Simulation summary

- Mn2Ge (No. 139): LDA average DOS within approximately ±0.4 eV of the Fermi level 1.113 states/eV per atom, spin polarization around the Fermi energy 11.34 %, maximum local spin moment 2.055 μB
- Si3CGe2 (No. 8): PBEsol average DOS within approximately ±0.4 eV of the Fermi level 0.068 states/eV per atom
- Ni3Ag6In2 (No. 12): r2SCAN average DOS within approximately ±0.4 eV of the Fermi level 0.490 states/eV per atom
- Co3AgCu2 (No. 6): HSE06 average DOS within approximately ±0.4 eV of the Fermi level 0.288 states/eV per atom, spin polarization around the Fermi energy -16.27 %, maximum local spin moment 2.343 μB
- Pt4Cu3 (R3), neutral Pt vacancy (site 2 of 2), 28-atom cell: r2SCAN average DOS within approximately ±0.4 eV of the Fermi level 0.757 states/eV per atom
- Hf4SnC2Bi (P-6m2), neutral Bi-on-Hf antisite (site 1 of 2), 32-atom cell: r2SCAN average DOS within approximately ±0.4 eV of the Fermi level 0.380 states/eV per atom
- WIr2In (No. 123), Ag(In), 1 out of 8: r2SCAN+SOC average DOS within approximately ±0.4 eV of the Fermi level 0.486 states/eV per atom
- La2Pt3Ga4Al (No. 115): optPBE-vdW average DOS within approximately ±0.4 eV of the Fermi level 0.581 states/eV per atom
- V3P (No. 223), Cl(P), 1 out of 8: LDA average DOS within approximately ±0.4 eV of the Fermi level 0.651 states/eV per atom
- Ag9Al2Sn (No. 123), V(Ag)× (site 1 of 4), 24 atoms/cell: PBEsol average DOS within approximately ±0.4 eV of the Fermi level 0.323 states/eV per atom
- YPt2Cu (I4/mmm): r2SCAN+SOC average DOS within approximately ±0.4 eV of the Fermi level 0.331 states/eV per atom
- Ca2Ag3Ga4Al (No. 115): r2SCAN+rVV10 average DOS within approximately ±0.4 eV of the Fermi level 0.406 states/eV per atom